DFT results

At the DFT-PBEsol level, Cr₄GaAlB₄ (Cmmm, #65) shows an E_f of -0.44 eV atom⁻¹.